Simulation summary

At the PBEsol level, neutral $\mathrm{V_{Ni}}$ in Ni$_{3}$CuAl$_{4}$ in Im$\bar{3}$m (supercell size: 32 atoms, reference: pure elements) shows a formation energy of 1.33 eV.
According to DD-RSH-CAM, a neutral O vacancy (site 4 of 6) in ScZn3InO6 in R3m (33-atom cell) (remark: doubtful) has a theoretical widest gap near the Fermi level of 1.841 eV.
At the rev-vdW-DF2 level, an isolated sheet of GeSb$_{2}$Se$_{4}$ in R3m (number of layers: 1) (remark: doubtful) shows an electron affinity of 5.76 eV.
According to PBEsol0, neutral $\mathrm{Se_{Te}}$ (site 1 of 3) in Pb$_{7}$Se$_{2}$Te$_{5}$ in P$\bar{1}$ (supercell size: 28 atoms) has a theoretical widest gap near the Fermi level of 1.438 eV and a theoretical gap between filled and empty levels of 1.438 eV.
At the PET-MAD-S 1.6 (machine-learned potential) level, RaWF6 in R-3m (remark: without LO-TO splitting) shows a highest zone-center phonon of 587 cm⁻¹.
According to HSE06, MnCu$_{3}$Al$_{4}$ in P4/mmm has a magnetic moment of 0.38 μB per atom.
At the PBEsol level, a slab cut parallel to the (010) plane of TiNi$_{5}$ (t ≈ 10 Å, outermost Ni atoms replaced with Cu) shows a work function of 4.63 eV.
At the EAM (force field) level, Zr$_{4}$Co in Ibam shows a bulk modulus of 111 GPa.
According to HISS, an ordered In$_{0.8}$Ga$_{0.2}$As$_{0.8}$Sb$_{0.2}$(010) slab in Cm (film thickness 8.6 Å) has an ionization energy of 5.45 eV.
According to PBEsol, ordered Hf$_{0.25}$Zr$_{0.75}$S$_{2}$ in P2/m (remark: doubtful: it includes the strain energy of another functional's geometry) has a formation energy of -1.68 eV per atom.
According to r2SCAN+D3(BJ), ordered GaSe$_{0.375}$S$_{0.625}$ in P1 has a lattice constant a of 3.645 Å, a lattice constant b of 6.311 Å and a lattice constant c of 16.20 Å.
According to mTASK, ordered Mg$_{0.5}$Zn$_{1.5}$LaAl$_{2}$ in C222 has a density of states within about 0.4 eV of the Fermi level of 0.271 states/eV per atom.
At the HSE06 level, the (100) surface of SnPtO4 in Cmmm (6.5 Å film) shows a theoretical smallest direct gap of 1.842 eV.
According to r2SCAN, V2SiO5 in I41/amd has a largest spin moment on one atom of 1.675 μB.
According to PBEsol, neutral $\mathrm{V_{Co}}$ (next to 6 Co, 2 Fe, 2 Mn and 2 Pt) in MnFe$_{3}$Co$_{3}$Pt in P4mm (supercell size: 32 atoms, reference: pure elements) (remark: not the ground state) has a formation energy of 1.84 eV.
According to r2SCAN, the (010) surface of CsBiN in C2/m (8.1 Å film) has a density of states within about 0.2 eV of the Fermi level of 0.642 states/eV per atom.
At the WC level, the (101) surface of V8Ru in I4/mmm (5.6 Å film) (remark: doubtful: it includes the strain energy of another functional's geometry) shows a surface energy of 3.12 J/m².
According to LDA, Hf3ZrRh2 in P4/mmm has a density of states within about 0.4 eV of the Fermi level of 0.862 states/eV per atom.
According to HSE06, VRu2Si in P4/mmm (remark: doubtful) has a density of states within about 0.4 eV of the Fermi level of 0.301 states/eV per atom and a spin polarisation near the Fermi level of 87.48 %.
At the r2SCAN level, Ba$_{3}$TiAl$_{2}$O$_{9}$ in P$\bar{3}$m1 shows a volume of 12.3 Å³ per atom.
According to PBEsol, Nb$_{4}$InC$_{2}$Se in P$\bar{6}$m2 has a theoretical band gap of 0.00 eV.
According to PBEsol+D3, the (100) surface of CsO2Cl in Cmcm (6.5 Å film) (remark: doubtful: it includes the strain energy of another functional's geometry) has a surface energy of 0.35 J/m².
At the SevenNet-0 (machine-learned potential) level, Hf3Ti3TeS5Se6 in P3 (far pair) (remark: doubtful: it includes the strain energy of another functional's geometry) shows an interaction energy of the pair (negative for attraction) of -0.639 eV.
At the TM level, a Mg$_{4}$La$_{2}$AuAg(110) slab in Amm2 (film thickness 6.0 Å) shows a work function of 3.53 eV.
According to SG4, neutral $\mathrm{V_{N}}$ (next to 1 In, 4 Sc and 1 Y) in ordered YSc$_{2.5}$In$_{0.5}$N$_{4}$ in P4/mmm (supercell size: 32 atoms, reference: pure elements) has a formation energy of 2.60 eV.
At the r2SCAN level, neutral antisite vanadium on the antimony sublattice in SbVO$_{4}$ in I4$_{1}$md (supercell size: 24 atoms) shows a net spin moment of the cell of 8 μB and a largest spin moment on one atom of 1.551 μB.
At the HSE12 level, wurtzite-derived Mg$_{2}$SbN$_{3}$ in Cmc2$_{1}$ shows a theoretical smallest direct gap of 3.157 eV.
At the N12 level, a neutral S vacancy (site 4 of 4) in W2MoVS8 in Imm2 (24-atom cell) shows a density of states within about 0.4 eV of the Fermi level of 0.298 states/eV per atom, a spin polarisation near the Fermi level of -1.37 %, a net spin moment of the cell of 0.499 μB and a largest spin moment on one atom of 0.228 μB.
At the r2SCAN level, neutral $\mathrm{Fe_{Co}}$ (next to 4 B, 3 Co, 5 Fe and 3 Ni) in Fe$_{3}$Co$_{4}$NiB$_{4}$ in Cmm2 (supercell size: 36 atoms) shows a mean outward shift of the defect site's first shell of neighbours of 0.008 Å and a largest shift of a host atom of 0.044 Å.
According to PBEsol+D3(BJ), Br substituting for S (site 2 of 3) in wurtzite-stannite Cu2CdGeS4 in Pmn21 (1 in 16) has a net spin moment of the cell of 0.926 μB and a largest spin moment on one atom of 0.131 μB.
At the r2SCAN+SOC level, $\mathrm{P_{C}}$ in Ti$_{3}$TaC in C2/m (1 in every 6 substituted) (remark: doubtful: it includes the strain energy of another functional's geometry) shows a substitution energy of 0.53 eV.
At the MACE-MPA-0 (machine-learned potential) level, $\mathrm{Nb_{Pt}}$ in PtS (platinum(II) sulfide) in P4$_{2}$/mmc (1 in every 16 substituted) shows a substitution energy of 0.02 eV.